Computed values

Within HSE12, C₂Br₆Zn (P2₁/c, no. 14) (at 2 GPa) is found to have a computed smallest direct gap of 4.026 eV.
Hf₂CN (I4₁/amd, no. 141) was studied in DFT-LDA, where its volume equals 11.6 Å³/atom.
Within hybrid DFT (HSE06), Y12TlSn3 (P4/mmm) is found to have a computed band gap of 0.00 eV.
Sn₂ZrS₄Se₂ (C2/m, no. 12) was studied in rVV10, where its volume equals 24.9 Å³/atom.